Computed values

rev-vdW-DF2 predicts that an ordered monolayer of the phosphonic acid C6H6F9O3P (R-PO(OH)2 → RPO3H* + ½ H2, R = 1H,1H,2H,2H-perfluorohexyl) on pristine (111) facet of Ir (2.24 × 10¹⁴ molecules/cm², 1 per cell) (remark: this kind of calculation missed its lab check; such tilts were far too large) has an inclination of the molecular tails to the surface normal of 55 degrees.

RPBE//rev-vdW-DF2 predicts that Al(CH3)2Cl adsorbed on Al/Sc-terminated Al3Sc(111) precovered with 2.5 Me-amd per nm² (2.03 nm² cell, Me-amd: N,N'-dimethylacetamidinate) (remark: the same calculation in rev-vdW-DF2 missed its lab check on clean surfaces) has a chemisorption or physisorption energy (negative if bound) of 0.73 eV.

HSE06-D3(BJ) on r²SCAN+rVV10 geometries gives a CdCl2 layer stacked antiparallel on SnSe2 in the AbC CbA configuration (sites labeled bottom to top, uppercase for anions and lowercase for cations, strained to the same lattice parameter) (remark: not checked against measurements) a potential step (top vacuum minus bottom vacuum) of 38.7 mV.

r2SCAN meta-GGA gives a Zn atom (bonded to 3 O; to 4 O without the defect; 1.89 Å from the defect) at an O vacancy holding one H (charge -1; as H on metal; the missing O was bonded to 1 Ga and 3 Zn; nearest metals Zn at 1.8 Å, Zn at 1.9 Å, Zn at 1.9 Å, Ga at 2.3 Å and Zn at 3.2 Å) in amorphous Ga-Zn-O with Ga:Zn = 1:2 (remark: such values missed their lab check; a learned potential made the glass; metals trap two of the electrons, and in HSE06 such forms are almost never as stable as charge +1) a zinc-67 quadrupolar coupling C_Q of 14.9 MHz and an EFG asymmetry parameter η of 0.49.

HISS predicts that titanium at the silicon position paired with the hydrogen interstitial in beta-silicon nitride (μ_tot(q = 0) = 1 μB, μ_tot(q = -1) = 0 μB, q = -1 in a metastable atomic configuration) (remark: a lower electronic state was found; such values missed their lab check) has a full width at half maximum of the emission band at 0 K for hole capture at charge -1 of 0.59 eV.

RPBE gives a vacant O site near the interface of SiO2 on 4H-SiC (0001) and (000-1) (2.6 Å into the amorphous SiO2 from interface 2, the C face, (000-1), of 4H-SiC against SiO2, total charge 0, reaction: Si-Si + H2 → Si-H + H-Si) (remark: one path at one site in one model; not checked against measurements) an activation energy of the forward reaction of 2.17 eV, a reverse reaction barrier of 2.90 eV and an energy difference between final and initial states, E_f − Ei of -0.73 eV.

r2SCAN meta-GGA gives the Ta_Ru-C_i pair in ruthenium metal (Ru) [No. 194] (separated by 4.55 Å, 1 host atom adjacent to both, 6 Ru around C, 96-site supercell) (remark: not checked against measurements; may not be converged with the k-mesh) a binding energy Eb (positive values indicate an attractive interaction) of -0.002 eV.

HSE06 hybrid DFT predicts that oxygen vacancy with incorporated sulfur near the interface between amorphous HfO2 and the amorphous In2O3 beneath it (a-In2O3 side of interface 1, d = 2.4 Å) (remark: one site in one model; this method missed its lab check) has an A_iso(33S) of the atom with the highest spin population, q = +3 of 114.2 MHz.

r2SCAN meta-GGA gives oxygen vacancy with incorporated nitrogen near the interface between amorphous HfO2 and the amorphous SiO2 beneath it (a-HfO2 side of interface 1, d = 2.7 Å) (remark: one site in one model; the same calculation in HSE06 missed its lab check) a trap energy ET − EV for the +1/-1 transition, with respect to the a-HfO2 valence band of 1.41 eV.

all-electron r²SCAN ΔSCF on r²SCAN+rVV10 geometries predicts that a Cl atom (bonded to Ti; one of 4 alike) of gaseous titanium tetrachloride (TiCl4) (single molecule in vacuum) has a Cl 2p3/2 XPS chemical shift referenced to the Cl atom bonded to H in the free HCl molecule of -1.33 eV.

r²SCAN on HSE06 geometries predicts that vanadium (V, which isn't a vacancy) on Zr's site in monoclinic ZrO2 [P21/c] (charge -1, spin 1, about C1 symmetry, nucleus: O with 2 Zr at 2.03 to 2.11 Å and 1 V at 2.05 Å, 2.05 Å from the atom with the most spin) has a ¹⁷O NQCC of -1.90 MHz and a local spin population from Voronoi analysis of 0.028 electrons.

r2SCAN meta-GGA gives O interstitial near the amorphous Al2O3/amorphous InGaZn4O7 interface (site in a-Al2O3 at 0.1 Å from interface no. 1, bound to 2 O in the +2 state and to 2 Al plus 3 Zn in the -2 state) (remark: one site in one model; the glass itself may hold the carrier; not converged with the cell's size; its depth differs with its charge; the same calculation in HSE06 missed its lab check) a trap energy ET − EV for the +2/0 transition, with respect to the a-InGaZn4O7 valence band of 0.19 eV.